Calculated properties

Au2Si4Y3Zn2 (Immm, No. 71), gold-197 Mössbauer spectra; r2SCAN meta-GGA; quadrupole splitting (Au) 1.69 mm/s; field gradient Vzz (Au) 15.8 ×10²¹ V/m²; field gradient's asymmetry (Au) 0.30
BaGaIrMg2 (P4/mmm, No. 123); r2SCAN meta-GGA; energy above hull 0.0 meV/atom; cohesive energy 3.54 eV/atom; states at Fermi level 0.26 per eV per atom; unenhanced Sommerfeld coefficient 3.10 mJ/(mol K²); formation energy with spin-orbit coupling -0.450 eV/atom
CuSr on amorphous SiO2; r2SCAN meta-GGA (remark: a learned potential made the glass); unrelaxed work of separation 2.010 J/m²
Li6Ru2O7 (P-1); r2SCAN + SOC; orbital moments (spins along [1 0.43 0.18], Ru) 0.017 μB; orbital moments (spins along [−0.63 1 0.18], Ru) 0.038 μB
Cl9Mo2Rb3 (P63/mmc, No. 194); r2SCAN + SOC; magnetic anisotropy constant -0.022 MJ/m³; magnetic anisotropy energy -0.027 meV per magnetic atom
Mg2Ga2S5 (P-3m1), holes; HSE06 + SOC; highest power factor over relaxation time (300 K) 9.8 ×10¹⁰ W/(m K² s); highest power factor over relaxation time (600 K) 21 ×10¹⁰ W/(m K² s); highest power factor over relaxation time (900 K) 32 ×10¹⁰ W/(m K² s)
Fe2Si3Y (Cmcm, No. 63); r2SCAN meta-GGA; fastest magnon speed 30 km/s
C4H12CaO10 (P-1, No. 2), holes; r2SCAN + SOC (remark: The holes are so heavy that they may hop rather than move in bands, which the calculation assumes); highest power factor over relaxation time (300 K) 6.9 ×10¹⁰ W/(m K² s); highest power factor over relaxation time (600 K) 7.5 ×10¹⁰ W/(m K² s); highest power factor over relaxation time (900 K) 6.6 ×10¹⁰ W/(m K² s)
Pt2Si2Tb (I4/mmm, No. 139); r2SCAN meta-GGA; width of hyperbolic range 0.00 eV
Ge4PtRh2 (C2/m, No. 12); r2SCAN meta-GGA; field gradient Vzz (Pt) 18.8 ×10²¹ V/m²; field gradient's asymmetry (Pt) 0.63
CuFS (P-1, No. 2); r2SCAN meta-GGA; largest spin moment within a sphere 0.44 μB
Si5Te77Se18 glass (at.%); r2SCAN with HSE06's shift; computed Tauc gap 0.764 eV
BiNbO4 (P-1), Ti on Nb's site, site 2i at 0.26 0.67 0.18, in the growth that favours it most; r2SCAN with HSE06 band edges; formation energy with Fermi level in mid gap 0.03 eV
Cu2O3Si (Imm2, No. 44), holes; HSE06 + SOC; Seebeck coefficient at 900 K (doping 1e+18 per cm³) 870 μV/K; Seebeck coefficient at 900 K (doping 1e+19 per cm³) 672 μV/K; Seebeck coefficient at 900 K (doping 1e+20 per cm³) 474 μV/K; Seebeck coefficient at 900 K (doping 1e+21 per cm³) 277 μV/K
FeO4V2 (Fd-3m, No. 227); PBE0; formation energy -2.49 eV/atom
Cu2GeS3 (Imm2, No. 44), Mn substituting for Cu, in the growth that favours it most; r2SCAN with HSE06 band edges (remark: further charges may be stable); formation energy with Fermi level in mid gap 0.45 eV
Li3P7 (P212121, No. 19); r2SCAN + SOC; undoped conductivity over relaxation time (900 K) 2e-05 ×10¹⁸ per Ω m s
CoEuF6 (P-1, No. 2); r2SCAN+U; computed band gap 0.85 eV
bilayer with Bi2Se3 on top of PtSe2; r2SCAN+rVV10 with HSE06 band edges (remark: this method failed a lab check: barrier for holes); hole barrier from the lower sheet into the upper 0.381 eV
CaAg3Rh4O12 (Im-3); r2SCAN meta-GGA; spin wave stiffness 196 meV Å²; exchange stiffness 0.32 pJ/m
NSeSn (P21/c, No. 14); r2SCAN+rVV10 shifted to the HSE06 gap; direct absorption at 589 nm 12 per μm
In2Se5 (Cc, No. 9); HSE06 + SOC; undoped Seebeck coefficient (900 K) -772 μV/K
AlAuSc (Pnma, No. 62), gold-197 Mössbauer spectra; r2SCAN meta-GGA; quadrupole splitting (Au) 1.70 mm/s; field gradient Vzz (Au) 15.8 ×10²¹ V/m²; field gradient's asymmetry (Au) 0.29
Ba2SrO3 (Immm), Ba on Sr's site, in the growth that favours it most; r2SCAN with HSE06 band edges; formation energy with Fermi level in mid gap -0.06 eV
Ag4Se4Ti (I-42m, No. 121), electrons as charge carriers; HSE06 + SOC; Seebeck coefficient at 900 K (doping 1e+18 per cm³) -736 μV/K; Seebeck coefficient at 900 K (doping 1e+19 per cm³) -538 μV/K; Seebeck coefficient at 900 K (doping 1e+20 per cm³) -341 μV/K; Seebeck coefficient at 900 K (doping 1e+21 per cm³) -154 μV/K
O8PbZr3 (I-42m, No. 121); r2SCAN meta-GGA; elastic constant (C66) 8.6 GPa
Ca2Ir2Mn (C2/c, No. 15); r2SCAN + SOC; orbital moments (spins along [1 0 0.47], Ca) -0.006 μB; orbital moments (spins along [1 0 0.47], Mn) 0.060 μB; orbital moments (spins along [1 0 0.47], Ir) 0.036 μB; orbital moments (spins along [−0.15 0 1], Ca) -0.004 μB; orbital moments (spins along [−0.15 0 1], Mn) 0.030 μB; orbital moments (spins along [−0.15 0 1], Ir) 0.057 μB
Y3Ir2PdIn2Sn (Amm2), 193Ir Mössbauer spectrum; r2SCAN meta-GGA; quadrupole splitting (Ir) 5.64 mm/s; field gradient Vzz (Ir) 36.3 ×10²¹ V/m²; field gradient's asymmetry (Ir) 0.22
In0.5625Ga0.4375Sb/In0.8125Al0.1875As0.3125Sb0.6875 on InAs0.625Sb0.375(110); HSE06 + SOC; hole barrier from the first layer into the second 0.246 eV; computed first layer's gap 0.250 eV
FeIrNi (Imm2, No. 44); r2SCAN meta-GGA; field gradient Vzz (Ir) 8.39 ×10²¹ V/m²; field gradient's asymmetry (Ir) 0.91; quadrupole coupling size (Ir) 166 MHz; highest NQR line (Ir) 93.5 MHz
Cr2FeFrO8 (P-3, No. 147); r2SCAN + SOC; orbital moments (spins along [1 0.02 0.01], Fe) 0.013 μB; orbital moments (spins along [0.48 1 0.09], Fe) 0.013 μB
InAl3P4 (P-43m), Ni on In's site; r2SCAN with HSE06 band edges; zero phonon line (electron capture at charge 0) 1.31 eV; relaxation energy (electron capture at charge 0) 0.22 eV; mean phonon energy (electron capture at charge 0) 38 meV; emission peak if radiative (electron capture at charge 0) 1.09 eV; emission width at 300 K (electron capture at charge 0) 0.27 eV